Simulation summary

At the PET-OMat-S (machine-learned potential) level, Mg5Rh4In in P4/mmm shows an atomic volume of 16.7 A^3/atom.
At the HSE06 hybrid DFT level, a (001)-oriented slab of TaHfSi (around 7 Å in thickness, indices relative to the ordered structure's axes, outermost Hf exchanged for Ti) shows an average DOS within approximately ±0.2 eV of the Fermi level of 0.555 states/eV per atom.